First-principles data

BHCl* → BCl* + H* on Cu(111)
functional: r2SCAN+rVV10//rev-vdW-DF2
remark: the same calculation in rev-vdW-DF2 missed its lab check
transition-state energy relative to the adsorbed reactant: 0.34 eV